Computed values

formula  symmetry  system  theory  remark  result
LaNbO4 (lanthanum niobate)  No. 125  -  TPSS  doubtful: it includes the strain energy of another functional's geometry  formation energy per atom -3.2 eV atom⁻¹
WPt3  No. 221  -  rev-vdW-DF2  -  DOS near E_F (about ±0.2 eV) 1.631 states/eV per atom; average electron speed at the Fermi level 2.845 10⁵ m/s
Ni4InSn7  No. 215  -  r²SCAN  -  ρ 8.191 g/cm3; average nearest-neighbor distance 2.680 Å; unit-cell parameter a 6.209 Å; average bond length from Sn to its 4 closest atoms 2.685 Å; average bond length from In to its 4 closest atoms 2.714 Å
YScInN3  No. 156  -2.25% biaxial strain in the (10-10) plane, other dimensions held  WC  -  calculated minimum direct band gap 1.869 eV